Formula	Symmetry	Method	Result
C11H20AuClN2	C2/c	HSE06	calculated band gap 5.3 eV
Y2MgIr3Si4	P-4m2	r²SCAN	colour CIELAB (L*) 75; colour CIELAB (a*) 2; colour CIELAB (b*) 11; colour CIELAB (C*) 11
Mg6CuIn	I4/mmm	r²SCAN	bulk modulus 46 GPa
WPt	Amm2	r²SCAN	permittivity at 633 nm (ε1) 11; permittivity at 633 nm (ε2) 34
Sc2PdS	Cmcm	r²SCAN	electrons per atom (filled shells, Sc 3d) 1.8; band centre from the Fermi level (filled shells, Sc 3d) -2.68 eV; electrons per atom (filled shells, Pd 4d) 9.3; band centre from the Fermi level (filled shells, Pd 4d) -3.56 eV; electrons per atom (filled shells, S 3p) 4.8; band centre from the Fermi level (filled shells, S 3p) -5.37 eV
YbPb	P4/mmm	r²SCAN	reflectance (450 nm) 51 %; reflectance (550 nm) 55 %; reflectance (633 nm) 65 %; reflectance (650 nm) 67 %
Sc3NiRu2Ga3	P-62m	r²SCAN	resistivity times mean free path along worst axis 19.5 ×10⁻¹⁶ Ω m²
Ba2ScNpSe6	P21/c	r2SCAN+rVV10	formation energy -1.9 eV/atom